When PtSnTe6Ti (P3m1, #156) is calculated with rVV10, the calculated band gap is 0.00 eV. We ran HSE06 hybrid DFT on CdPbF6 (R-3) (on the lattice of CdRhF6) and found that its calculated band gap is 4.53 eV. We ran evGW@r2SCAN on Cs2H6InNa (Fm-3m, #225) (under 3 GPa) and found that its calculated band gap is 3.89 eV. When AlCa (P6_3/mmc, #194) is calculated with HSE06 hybrid DFT, the calculated band gap is 0.00 eV. We ran HSE06+D3(BJ) on AsBrTe (P3m1, #156) and found that its calculated band gap is 1.36 eV. We ran HSE06 hybrid DFT on N5Nb3TaTi (P3m1, #156) and found that its calculated band gap is 0.00 eV. When AgAu4 (C2/m, #12) is calculated with DFT (PBEsol), the calculated band gap is 0.00 eV. We ran vdW-DF on Hf2S2Se4Zr (P3m1, #156) and found that its calculated band gap is 0.63 eV. We ran DFT-LDA on CdHfN2 (I4_1/amd, #141) and found that its calculated band gap is 0.64 eV. We ran HSE06 hybrid DFT on FH5K2MgZn (I4mm, #107) and found that its calculated band gap is 1.96 eV. When AsBaPt2 (I-42d, #122) (-2% uniaxial deformation along [110]) is calculated with OFR2, the calculated band gap is 0.00 eV. When Cd3LiO4Rb (Cm, #8) is calculated with HSE06 hybrid DFT, the calculated band gap is 2.09 eV. When La2Rh4NiPdB2 (I4/mmm) (+3% uniaxial strain along [001]) is calculated with HSE06 hybrid DFT, the calculated band gap is 0.00 eV. When Pb5Ge2Si3 (Imm2) (on the lattice of Sn5Ge2Si3) is calculated with HSE06 hybrid DFT, the calculated band gap is 0.00 eV. When Cs2PbF6 (P-3m1) (at 3 GPa) is calculated with PBE0, the calculated band gap is 6.75 eV. We ran HSE06 hybrid DFT on AuBa2Sb (Fm-3m, #225) (+4.5% equibiaxial strain in (001), other strain components zero) and found that its calculated band gap is 0.91 eV. When MgNa2Se4Si (I-42m, #121) is calculated with HISS+SOC, the calculated band gap is 2.91 eV. When BiGeSe3 (R-3, #148) is calculated with HSE12s, the calculated band gap is 0.92 eV. When GaLaOSe2 (Aem2, #39) is calculated with HSE06 hybrid DFT, the calculated band gap is 2.07 eV. We ran HSE06 hybrid DFT on Cd2GeP4Sn (I-4, #82) (+1.2% (100) biaxial strain) and found that its calculated band gap is 1.36 eV. When BaAlBSnO6 (R3) is calculated with HSE06 hybrid DFT, the calculated band gap is 4.97 eV. We ran DFT-LDA on AsCuMgPY (Cm, #8) and found that its calculated band gap is 0.00 eV. When Cs2GeTe4Zn (I-42m, #121) is calculated with HSE06 hybrid DFT, the calculated band gap is 1.53 eV. When AuBaMg2Zn (I4mm, #107) is calculated with MS-B86bl, the calculated band gap is 0.00 eV. We ran GW (G₀W₀@r2SCAN) on InAlN2 (P3m1) and found that its calculated band gap is 2.16 eV. In the lab, Al0.5In0.5N (alloy, wurtzite, P63mc) shows an optical gap of 2.56 eV (film, sputtered on sapphire, degenerate n-type 10^20-10^21 cm-3, Burstein-Moss shifted). When Ga2LaZn (R-3m, #166) is calculated with HSE03, the calculated band gap is 0.00 eV. When BaCd5 (P6/mmm, #191) is calculated with HSE06 hybrid DFT, the calculated band gap is 0.00 eV. We ran RS-DDH on Al2N3Sc (I-4m2, #119) (-0.75% uniaxial deformation along [100]) and found that its calculated band gap is 3.86 eV. When Ta2W3Zr (P2/m, #10) (at the lattice parameters of TiTa2W3) is calculated with HSE06 hybrid DFT, the calculated band gap is 0.00 eV. We ran HISS+SOC on cubic perovskite KO3Ta and found that its calculated band gap is 4.15 eV. When it is measured, the band gap is 3.4 eV. When AuGa2LaZn (I-4m2, #119) (at the lattice parameters of LaCuZnGa2) is calculated with HSE06 hybrid DFT, the calculated band gap is 0.00 eV. We ran HSE06 hybrid DFT on Pt2SnSr2 (Immm, #71) and found that its calculated band gap is 0.00 eV.